DFT results

platinum disulfide, two-dimensional structure / MS2 / calculated smallest direct gap 2.235 eV
alpha-titanium aluminum carbide 312, ε_[11-20] = +2%, uniaxial / PET-MAD-S 1.6 (machine-learned potential) / volume 13 Å³/atom
CdI2-type tin diselenide / PBE+D3(BJ) (remark: without LO-TO splitting) / highest zone-center phonon 241 cm-1
TiMo6 (Fmmm) / SevenNet-l3i5 (machine-learned potential) / lowest optical phonon at the zone centre (negative if imaginary) 33.74 cm⁻¹